Simulation summary

Compound, Case, Method, Remark, Result
bare W(110) slab, "reaction [C8H20NSi]* + HfCl4 → Cl* + [C8H20NSi]HfCl3* at a full inhibitor layer of butyl(dimethylamino)dimethylsilane (bound by SiMe2(nBu)(NMe2) → SiC8H20N* + ½ H2; 2.0 per nm²), less one molecule per cell,, surface cell area 1.48 nm², p = 10 Pa", transition-state theory on optB88-vdW//r2SCAN+rVV10, "not checked against measurements; from a constrained structure, not a true saddle; with estimated vibrations", "log k (base 10, k in s⁻¹) for the surface reaction from the adsorbed state at 250 °C 0.5"
amorphous Ta2O5 with 4.7 OH/nm², "reaction HfCp2Cl2 → HfC10H10Cl* + Cl* (HfCp2Cl2 = dichlorobis(cyclopentadienyl)hafnium), surface cell area 1.27 nm², p = 10 Pa", transition-state theory on HSE06-D3(BJ)//r2SCAN+rVV10, r2SCAN+rVV10 missed its lab check on sticking probabilities; one patch of a glass that a learned potential made; the slab has a lower form; with estimated vibrations, "log k (base 10, k in s⁻¹) for the surface reaction from the adsorbed state at 250 °C 4.1"
amorphous TiO2 with 4.1 OH/nm², "reaction O-[C4H12NSi]* + Ru(EtCp)2 → O-Ru(EtCp)* + [C4H12NSi]EtCp* (Ru(EtCp)2 = bis(ethylcyclopentadienyl)ruthenium) at a full inhibitor layer of bis(dimethylamino)dimethylsilane (bound by SiMe2(NMe2)2 + H* → SiC4H12N* + C2H7N; 2.0 per nm²), less one molecule per cell,, surface cell area 1.46 nm², p = 10 Pa", transition-state theory on optB88-vdW//r2SCAN+rVV10, not checked against measurements; an unconfirmed saddle; one patch of a glass that a learned potential made; with estimated vibrations, "log k (base 10, k in s⁻¹) for the surface reaction from the adsorbed state at 250 °C -20.9"
amorphous Al2O3 with 7.2 OH/nm², "reaction O-H* + AlMe2(OiPr) → O-AlMe2* + iPrOH (AlMe2(OiPr) = isopropoxodimethylaluminium) at a full inhibitor layer of aniline (bound by aniline + OH* → C6H6N* + H2O; 4.5 per nm²), less one molecule per cell,, surface cell area 1.11 nm², p = 10 Pa", transition-state theory on ωB97M-V//r2SCAN+rVV10, not checked against measurements; an unconfirmed saddle; one patch of a glass that a learned potential made; the slab has a lower form; with estimated vibrations, "log k (base 10, k in s⁻¹) for the surface reaction from the adsorbed state at 250 °C 5.2"
bare Ru(0001) slab, "reaction [C6H17N2Si]* + HfCpCl3 → Cl* + [C6H17N2Si]Hf(C5H5)Cl2* (HfCpCl3 = trichloro(cyclopentadienyl)hafnium) at a full inhibitor layer of bis(dimethylamino)dimethylsilane (bound by SiMe2(NMe2)2 → SiC6H17N2* + ½ H2; 1.9 per nm²), surface cell area 1.57 nm², p = 10 Pa", transition-state theory on optB88-vdW//r2SCAN+rVV10, "not checked against measurements; from a constrained structure, not a true saddle; with estimated vibrations", "log k (base 10, k in s⁻¹) for the surface reaction from the adsorbed state at 250 °C 0.7"
bare Mo(110), "reaction MoOCl4 → MoOCl3* + Cl* at a full inhibitor layer of butanal (bound by butanal → C4H7O* + ½ H2; 5.9 per nm²), 1.54 nm² cell, gas at 10 Pa", transition-state theory on rev-vdW-DF2//r2SCAN+rVV10, "not checked against measurements; an unconfirmed saddle; each molecule is taken to wait as the bound ion; the adsorbed precursor is ionized, so this holds only at about one per cell; the inhibitors move aside, over an unknown barrier; with estimated vibrations", "log k (base 10, k in s⁻¹) for the surface reaction from the adsorbed state at 400 °C -3.7"
a-Si3N4 with an areal density of 4.3 per nm² for NH2 and 4.3 per nm² for NH, "reaction [C4H7O2]* + MoO2Cl2 → Cl* + [C4H7O2]MoO2Cl at a full inhibitor layer of butanoic acid (bound by nPrCOOH + NH2* → C4H7O2* + NH3; 4.3 per nm²), surface cell area 1.16 nm², p = 10 Pa", transition-state theory on optB88-vdW//r2SCAN+rVV10, "not checked against measurements; a higher saddle may lie on the way; from a constrained structure, not a true saddle; its edge-sharing tetrahedra may be unusually reactive; one patch of a glass that a learned potential made; other bonds change too; the slab has a lower form; the true top may be higher; with estimated vibrations", "log k (base 10, k in s⁻¹) for the surface reaction from the adsorbed state at 400 °C -12.2"
clean (100)-oriented TiN surface, "reaction [C5H9O2]* + Ru(tmm)(CO)3 → [C5H9O2]Ru(tmm)(CO)2* + CO (Ru(tmm)(CO)3 = tricarbonyl(trimethylenemethane)ruthenium) at a full inhibitor layer of pivalic acid (bound by tBuCOOH → C5H9O2* + ½ H2; 3.9 per nm²), surface cell area 1.78 nm², p = 10 Pa", transition-state theory on rev-vdW-DF2//r2SCAN+rVV10, "not checked against measurements; from a constrained structure, not a true saddle; its electronic state is in doubt; the reference layer relaxed to a lower form; with estimated vibrations", "log k (base 10, k in s⁻¹) for the surface reaction from the adsorbed state at 250 °C -77.3"
amorphous SiO2 with 4.1 OH/nm², "reaction O-H* + Ru(dmbd)(CO)3 → O-Ru(CO)3(dmbd·H)* (Ru(dmbd)(CO)3 = tricarbonyl(2,3-dimethylbutadiene)ruthenium) at a full inhibitor layer of acetic acid (bound by AcOH + OH* → C2H3O2* + H2O; 3.4 per nm²), surface cell area 1.45 nm², p = 10 Pa", transition-state theory on ωB97M-V//r2SCAN+rVV10, not checked against measurements; one patch of a glass that a learned potential made; the slab has a lower form; with estimated vibrations, "log k (base 10, k in s⁻¹) for the surface reaction from the adsorbed state at 250 °C -12.4"
bare C54-phase TiSi2(001), "reaction HfCl4 → HfCl3* + Cl* at a full inhibitor layer of aniline (bound by aniline → C6H6N* + H*; 4.5 per nm²), surface cell area 1.57 nm², p = 10 Pa", transition-state theory on optB88-vdW//r2SCAN+rVV10, "not checked against measurements; from a constrained structure, not a true saddle; the inhibitors move aside, over an unknown barrier; the slab has a lower form; the top may be a constrained point on the way into the layer; with estimated vibrations", "log k (base 10, k in s⁻¹) for the surface reaction from the adsorbed state at 250 °C -13.4"
amorphous HfO2 with 6.7 OH/nm², "reaction iPrOH → OiPr* + H* (by O-H scission; iPrOH = isopropanol), surface cell area 1.19 nm², p = 10 Pa", transition-state theory on rev-vdW-DF2//r2SCAN+rVV10, this method missed its lab check on sticking probabilities; one patch of a glass that a learned potential made; with estimated vibrations, "log k (base 10, k in s⁻¹) for the surface reaction from the adsorbed state at 250 °C 9.1"
hydroxylated monoclinic ZrO2 (-111) surface with a bridging OH density of 4.5 nm⁻², "reaction RuCpEt(CO)2 → Ru(C5H5)Et(CO)* + CO (RuCpEt(CO)2 = dicarbonyl(cyclopentadienyl)(ethyl)ruthenium), surface cell area 1.33 nm², p = 10 Pa", transition-state theory on ωB97M-V//r2SCAN+rVV10, r2SCAN+rVV10 missed its lab check on sticking probabilities; with estimated vibrations, "log k (base 10, k in s⁻¹) for the surface reaction from the adsorbed state at 250 °C -3.4"
Cu2O(100) with 5.6 bridging OH per 100 Å² (model for the native oxide on copper), "reaction WCl5 → WCl4* + Cl* (with one of the surface's O pulled off it and onto the W, so that the unit has no bond to the surface), surface cell area 1.43 nm², p = 10 Pa", transition-state theory on rev-vdW-DF2//r2SCAN+rVV10, "this method missed its lab check on sticking probabilities; a lower path may exist; a lower, reacted state exists; an electron probably moves on adsorption; includes a rearrangement of the surface", "log k (base 10, k in s⁻¹) for the surface reaction from the adsorbed state at 250 °C 10.5"